Computed values

| Compound | Space group | System | Theory | Remark | Result |
|---|---|---|---|---|---|
| N2 adsorbed on Ir(111) precovered with 7.8 NH per nm² | - | 1.03 nm² cell | optB88-vdW//rev-vdW-DF2 | the same calculation in rev-vdW-DF2 missed its lab check on clean surfaces; the layer rearranges into a higher form than its reference, and a lower one may exist | adsorption energy, with more negative values meaning stronger binding -0.41 eV; change in E_ads with respect to the pristine surface (positive = less strongly bound) 0.19 eV |
| amorphous 3:1:2 indium-gallium-zinc oxide | - | O atom (bonded to 3 In and 1 Zn; 3.46 Å from the defect) at an O vacancy holding one H (charge +1; as H on metal; the missing O was bonded to 1 In, 1 Ga and 2 Zn; nearest metals Zn at 2.0 Å, Zn at 2.0 Å, In at 2.5 Å, Ga at 2.9 Å and Ga at 3.2 Å) | LAK on r²SCAN geometries | such values missed their lab check; a learned potential made the glass | C_Q (e²qQ/h) of ¹⁷O -2.14 MHz |
| TaCl4 adsorbed on Al-terminated Al3Ta(110) | - | - | rev-vdW-DF2 | this method missed its lab check; the program warned about an electronic state | adsorption energy, with more negative values meaning stronger binding -3.34 eV; ΔE_f (vs. Ta(s), HCl(g), H2(g)) -5.60 eV |
| NH3* → NH2* + H* on Mo(110) precovered with 8.9 Cl/nm² | - | A = 1.12 nm² | harmonic transition-state theory on r²SCAN+rVV10//rev-vdW-DF2 | the same calculation in rev-vdW-DF2 missed its lab check on clean surfaces' barriers; the barrier may be too high, as the path starts above the reactants' lowest state | log10 of the probability of reaction per impinging gas molecule at 300 °C, provided the layer does not block it -10.0 |
| an isolated pair of neutral Cs and Pt atoms | - | lowest electronic state found, relative to the separate atoms | scalar-relativistic CCSD(T) | not checked against measurements | interaction potential at an internuclear distance of 0.45 Å 6291.0 eV; interaction potential at an internuclear distance of 0.5 Å 4553.7 eV; interaction potential at an internuclear distance of 0.6 Å 2546.5 eV; interaction potential at an internuclear distance of 0.7 Å 1474.4 eV; interaction potential at an internuclear distance of 1 Å 349.4 eV; interaction potential at an internuclear distance of 1.1 Å 220.3 eV |
| polar orthorhombic (Pca21) Hf0.5Zr0.5O2 with Lu on 6.25% of the cation sites and compensating vacancies on 1.56% of the O sites | - | zero pressure, one Hf15Zr15Lu2O63 SQS | HSE06 | not checked against measurements | unit-cell dimension a 5.263 angstrom; cell parameter b 5.058 angstrom; c 5.095 angstrom |
| 4H-silicon carbide | P63mc | P substituting for C adjacent to a C monovacancy, 4H crystal, complex on hexagonal (h) and cubic (k) carbon sites, Q = 0, electron spin 1/2, roughly Cs geometry | r²SCAN on HSE06 geometries | this charge is never the stable one | spin population summed over all C atoms 0.32 electrons; spin population summed over all P atoms 0.01 electrons; spin population summed over all Si atoms 0.68 electrons |
| inverse spinel zinc orthostannate | P4122 | Ca substituting for Sn | r²SCAN with HSE06 band edges | the host's gap may be too narrow; the carriers probably lie mostly on the host's atoms | (1-/2-) CTL above the VBM 1.67 eV; (1-/2-) CTL below the CBM 1.60 eV |